First-principles data

Pd2Au12AlIn (Cmmm)
functional: MS-PBEl
remark: doubtful: it includes the strain energy of another functional's geometry
alloy formation enthalpy from the I4/mmm parent compounds PdAu6In and PdAu6Al: 6.256 meV per atom